Calculated properties

Ag2AlSnSe4 (space group I-4, no. 82)
functional: r²SCAN+rVV10
ΔE_f: -0.43 eV/atom

YRhIrGe2 (space group P4/nmm)
functional: DFT-r2SCAN
ΔE_f: -0.86 eV/atom